First-principles data

Formula  System  Method  Remark  Result
the aqueous cleavage of the Si-H bond of Si-H at a corner of a ten-atom cage cut from silicon and capped with H, as on a (111) face (a cluster model of silicon) by water (helped by H3PO4)  3 further explicit waters, etchant at 1 mol/L, associative path  PBE0-D3(BJ)/SMD//B3LYP-D4  this method missed its lab check  ΔG of the reactant complex vs. separated reactants (25 °C) 21.4 kJ/mol; Gibbs free energy of the intermediate (adduct) relative to the separated reactants at 25 °C 139.3 kJ/mol; relative Gibbs free energy of transition state 2 at 25 °C (Si–H bond cleavage plus 2 H transfers, separated reactants = 0) 142.1 kJ/mol; ΔG of the product complex vs. separated reactants (25 °C) -12.3 kJ/mol
aqueous reaction Si(NH<sub>2</sub>)(OH)<sub>2</sub>-NH<sub>2</sub> + HF + H<sub>3</sub>PO<sub>4</sub> (Si–N cleavage, silicon nitride cluster model)  explicit solvation by 3 extra waters, 1 molar etchant in preassociated form, associative channel  ωB97M-V/SMD//B3LYP-D4  this method missed its lab check  ΔG of the reactant complex vs. separated reactants (25 °C) -5.7 kJ/mol; first transition-state free energy referenced to the reactants at infinite separation (silicon–oxygen bond formation, 25 °C) 1.8 kJ/mol; Gibbs free energy at 25 °C of adduct intermediate Int1 referenced to the infinitely separated reactants -75.1 kJ/mol; free energy of the second transition state (Si-F bond formation with 2 hydrogen transfers) with respect to the isolated reactants at 25 °C -30.1 kJ/mol; Gibbs energy ΔG of the 2nd intermediate (addition complex) relative to the infinitely separated reactants at 25 °C -99.6 kJ/mol; ΔG‡ for Si-O bond cleavage via TS3 measured from the separated reactants at 25 °C -44.8 kJ/mol
Ga<sub>2</sub>O<sub>3</sub> in the amorphous phase  Ga atom (bonded to 5 O at 1.89 to 2.02 Å) (the higher in coupling of 2 such), sample 5, generated by quenching, no defect introduced  LAK on r²SCAN geometries  such values missed their lab check; a learned potential made the glass  ⁷¹Ga quadrupole coupling C_Q (eQV_zz/h) 16.1 MHz
gas-phase conversion of TaH(CH<sub>3</sub>)<sub>3</sub>Cl to TaH<sub>2</sub>(CH<sub>3</sub>)<sub>3</sub> via protonolysis by H<sub>2</sub> with release of HCl  -  PBE0-D3(BJ)//ωB97X-D3(BJ)  the same calculation in ωB97M-V missed its lab check on transition metals' reaction enthalpies  ΔH<sub>r</sub>(T = 298 K) 165.4 kJ/mol